DFT results

formula  system  theory  remark  (+1/-1) charge transition level above the VBM of Si0.5Ge0.5 [eV]  trap level (+1/-1) below EC of Si0.5Ge0.5 [eV]  trap energy ET − EV for the +1/-1 transition, with respect to the a-SiO2 valence band [eV]  trap depth below the conduction band of amorphous SiO2, +1/-1 transition [eV]
interstitial H near the interface of SiO2 on relaxed Si0.5Ge0.5(001)  d = 0.3 Å from interface 1 into Si0.5Ge0.5, q = +1: 2 Si neighbours, q = -1: 1 Si neighbours  HSE06  one site in one model; this method missed its lab check  0.56  0.37  4.84  2.64